Computed values

With r²SCAN + spin-orbit coupling, we obtain for Sr2GeO4 (space group P21/c) a spin splitting of the valence band of 0.00 meV, a valence-band spin-splitting coefficient α of 0.00 eV Å, a spin splitting Δ$_{CB}$ of 0.00 meV and a CB spin-splitting coefficient α of 0.00 eV Å.

Calculations on LiAgPb2Br6 (space group R3) with hybrid DFT (HSE06) yield a calculated band gap of 4.06 eV.

Calculations on La2Mg4PtAu (space group Amm2) with DFT (r2SCAN) yield a free-carrier plasma frequency of 3.22 eV, a r.m.s. Fermi speed of 4.46 ×10⁵ m/s, a figure of merit ρ$_{0λ}$ of 22.6 ×10⁻¹⁶ Ω m², a min. plasma freq. of 2.63 eV, a maximum plasma frequency of 4.07 eV and a figure of merit ρλ along the optimal transport axis of 14.9 ×10⁻¹⁶ Ω m².

Calculations on Ti3NbC4 (space group Cmmm) with DFT (r2SCAN) yield an average QTAIM charge of Ti of 1.79 e, an average QTAIM charge of Nb of 1.92 e and an average QTAIM charge of C of -1.82 e.

With DFT (r2SCAN), we obtain for Mg$_2$Mn$_3$CrS$_8$ (space group #12) an average QTAIM charge of Mg of 1.67 e, an average QTAIM charge of Mn of 1.37 e, an average QTAIM charge of Cr of 1.45 e and an average QTAIM charge of S of -1.11 e.

With r²SCAN+rVV10, we obtain for CaLaRh (space group #166) a DOS at E$_F$ of 0.34 per eV per atom.

With r²SCAN+rVV10, we obtain for Cs$_2$SnBr$_2$F$_4$ (space group #139) a volume per atom of 24.6 Å³/atom.

Calculations on Ca$_2$PoI$_2$ (space group #164) with r²SCAN+rVV10 shifted to the HSE06 gap yield an ordinary refractive index at 589 nm of 2.33 and a n$_c$(589 nm) of 2.27.

With hybrid DFT (HSE06), we obtain for Hg2CdTe2S (space group Cmc21) a calculated min. direct gap of 0.66 eV, a calculated band gap including spin-orbit coupling of 0.47 eV and a calculated smallest direct gap including spin–orbit coupling (SOC) of 0.47 eV.

Calculations on Ti$_6$BP$_2$ (space group #189) with DFT (r2SCAN) yield a number of electrons in occupied 3d states per Ti atom of 3.0, an E$_F$-referenced center of mass of the occupied Ti 3d partial DOS of -1.74 eV, a number of electrons in occupied 2p states per B atom of 2.8, an E$_F$-referenced center of mass of the occupied B 2p partial DOS of -2.54 eV, a number of electrons in occupied 3p states per P atom of 3.9 and an E$_F$-referenced center of mass of the occupied P 3p partial DOS of -4.28 eV.

With DFT (r2SCAN), we obtain for Y2GeRuO8 (space group C2) (remark: elastically unstable) an elastic constant C$_{46}$ of 24.7 GPa.

With r²SCAN shifted to the HSE06 gap, we obtain for CaSn2F6 (space group C2/c) a n(0) of 1.78, a high-frequency dielectric constant of 3.18, a real refractive index (589 nm) of 1.84, a Δn (long-wavelength limit) of 0.082, an optical anisotropy Δn (589 nm) of 0.101 and an Abbe's number of 21.

With DFT (r2SCAN), we obtain for FeCo$_5$ (space group #2) a main component V$_{zz}$ of the EFG tensor at Fe of -1.59 ×10²¹ V/m² and a η$_Q$(Fe) of 0.15.

With hybrid DFT (HSE06), we obtain for Li2NiCo(PO4)2 (space group P21/m) a calculated min. direct gap of 4.67 eV.

With DFT (r2SCAN), we obtain for Ra$_2$AcSbO$_6$ (space group #148) an average QTAIM charge of Ra of 1.62 e, an average QTAIM charge of Ac of 2.23 e, an average QTAIM charge of Sb of 3.01 e and an average QTAIM charge of O of -1.41 e.

With r²SCAN+U+rVV10, we obtain for Rb$_2$TlFeCl$_6$ (space group #166) an electron eff. mass (ab plane) of 19 m0.

Calculations on PrNiO3 (space group R-3c) with r²SCAN+U yield a volume-specific absorption cross-section σ$_{abs}$/V of a small sphere in H₂O (400–700 nm) of 16 μm²/μm³ and a volume-specific absorption cross-section σ$_{abs}$/V of a small sphere in H₂O (700–1350 nm) of 16 μm²/μm³.

With r²SCAN+U, we obtain for Sr2FeAl3O8 (space group P21) an elastic constant C$_{11}$ of 152 GPa, an elastic constant C$_{12}$ of 68.6 GPa, an elastic constant C$_{13}$ of 51.3 GPa, an elastic constant C$_{22}$ of 122 GPa, an elastic constant C$_{23}$ of 36.3 GPa and an elastic constant C$_{33}$ of 120 GPa.

With DFT (r2SCAN), we obtain for Sr$_2$Rh$_2$Cu$_3$ (space group #12) a modulus of rigidity of 28.1 GPa, a tensile modulus of 75.0 GPa, a ν of 0.33, a density of 6.83 g/cc, a bulk modulus of 72.9 GPa and an elastic anisotropy (universal index) of 3.1.

Calculations on Mg$_4$Ag$_5$ (space group #193) with DFT (r2SCAN) yield an intensity reflection coefficient at 450 nm of 75 %, an intensity reflection coefficient at 550 nm of 79 %, an intensity reflection coefficient at 633 nm of 77 % and an intensity reflection coefficient at 650 nm of 77 %.

With r²SCAN+rVV10 shifted to the HSE06 gap, we obtain for Rb$_3$PrPm$_2$Te$_6$ (space group #12) a n(0) of 2.48, a high-frequency dielectric constant of 6.16, a real refractive index (589 nm) of 2.82, a Δn (long-wavelength limit) of 0.169, an optical anisotropy Δn (589 nm) of 0.320 and a photon energy at which the direct absorption coefficient reaches 1 μm⁻¹ of 2.65 eV.

Calculations on Y12Co6Si (space group Im-3) with DFT (r2SCAN) yield a number of electrons in occupied 4d states per Y atom of 2.1, an E$_F$-referenced center of mass of the occupied Y 4d partial DOS of -1.52 eV, a number of electrons in occupied 3d states per Co atom of 7.9, an E$_F$-referenced center of mass of the occupied Co 3d partial DOS of -1.77 eV, a number of electrons in occupied 3p states per Si atom of 3.3 and an E$_F$-referenced center of mass of the occupied Si 3p partial DOS of -1.99 eV.

Calculations on TlFeTc$_2$O$_8$ (space group #2) with r²SCAN+U yield an E$_f$ of -1.54 eV per atom.

Calculations on Ni$_2$IrSe$_4$ (space group #74) with DFT (r2SCAN) yield a N_3d(E$_F$) of Ni in states/(eV·Ni atom) of 0.64, a N_5d(E$_F$) of Ir in states/(eV·Ir atom) of 0.52 and a N_4p(E$_F$) of Se in states/(eV·Se atom) of 0.47.

With DFT (r2SCAN), we obtain for ZrFeSi$_2$ (space group #64) a K$_0$ of 140 GPa.

With r²SCAN+rVV10, we obtain for CsCaVS$_4$ (space group #11) a hole effective mass along the b axis of 0.53 m0, a valence-band hole effective mass at an angle of 2° to a of 2.3 m0 and a hole effective mass at 2° from the c* axis of 24 m0.

With r²SCAN+U, we obtain for YCr$_3$O$_9$ (space group #1) a volume per atom of 13.2 Å³/atom.

Calculations on HoPt$_2$In (space group #194) with DFT (r2SCAN) yield a perceptual lightness L* of 76, a redness (a*) of 2, a CIELAB yellow-blue coordinate b* of 5 and a chroma in the CIE L*a*b* colour space of 5.

With GW (G₀W₀@r²SCAN), we obtain for SrV(PO$_4$)$_2$ (space group #12) a calculated min. direct gap of 2.59 eV, a calculated band gap including spin-orbit coupling of 2.53 eV, a spectral weight of the quasiparticle peak at the VBM of 0.70 and a Z$_{CBM}$ of 0.69.

With r²SCAN+rVV10, we obtain for La$_4$YSe$_5$ (space group #87) a d$_{NN}$(Y–Se) of 2.89 Å and a d$_{NN}$(La–Se) of 3.02 Å.

Calculations on YTaRh2 (space group P4/mmm) with DFT (r2SCAN) yield a volume per atom of 18.2 Å³/atom.

With DFT (r2SCAN), we obtain for SrCu$_7$Zn$_5$ (space group #44) a volume-specific absorption cross-section σ$_{abs}$/V of a small sphere in H₂O (400–700 nm) of 21 μm²/μm³ and a volume-specific absorption cross-section σ$_{abs}$/V of a small sphere in H₂O (700–1350 nm) of 2.4 μm²/μm³.